{"formula": "a single Cu adatom on Ir(111) under 3% of biaxial compression", "xc": "PBEsol", "remark": "not checked against measurements", "adatom migration barrier for hopping in the most favourable direction [eV]": 0.149}
{"formula": "a single Cu adatom on Cu(111) with Ti in a quarter of its top layer", "xc": "PBEsol", "remark": "not checked against measurements; the added element's arrangement is assumed", "adatom migration barrier for hopping in the most favourable direction [eV]": 0.450, "Ea (exchange mechanism, adatom with surface atom) [eV]": 0.783}
{"formula": "F_1 on Mo(110)", "xc": "PBEsol", "remark": "the same calculation in r2SCAN+rVV10 missed its lab check on barriers", "adatom migration barrier for hopping in the most favourable direction [eV]": 0.031, "adatom migration barrier for hopping in the second most favorable direction [eV]": 0.317}
{"formula": "single W adatom on a pseudomorphic Ag monolayer on W(110)", "xc": "RPBE", "remark": "not checked against measurements; the clean slab's structure differs between functionals; the added element's arrangement is assumed", "adatom migration barrier for hopping in the most favourable direction [eV]": 0.257, "Ea (exchange mechanism, adatom with surface atom) [eV]": 0.382}
{"formula": "a single Cu adatom on two layers of pseudomorphic W on Ta(110)", "xc": "r2SCAN+rVV10", "remark": "not checked against measurements; the added element's arrangement is assumed", "adatom migration barrier for hopping in the most favourable direction [eV]": 0.370}
{"formula": "single Ni atom adsorbed on the Cl-passivated Si(100)-2×1 surface with one Cl per dimer atom", "xc": "PBEsol", "remark": "the same calculation in r2SCAN+rVV10 missed its lab check on barriers; it lies within the top layers, so is no ordinary adatom", "adatom migration barrier for hopping in the most favourable direction [eV]": 1.271, "adatom migration barrier for hopping in the second most favorable direction [eV]": 1.514}
{"formula": "lone tungsten adatom on a pseudomorphic Ag monolayer film on Ru(0001)", "xc": "PBEsol", "remark": "not checked against measurements; the adatom is metastable, as it's lower once it enters or rearranges the surface; the added element's arrangement is assumed", "adatom migration barrier for hopping in the most favourable direction [eV]": 0.030}